Calculated properties

HSE06 on r2SCAN+rVV10 geometries predicts that an isolated slab with 8 metal-atom layers built from bulk P42/nmc ZrO₂ in the (112) orientation (indexed in a 3.6 × 3.6 × 5.2 Å basis, double-sided replacement of oxygen with NH, 3 per side per 37 Å² cell) (remark: not checked against measurements; the bare film is only metastable; sensitive to the arrangement of H) has a change in ionisation energy from the bare film (from the bulk band edge, mean of both faces) of -1.61 eV.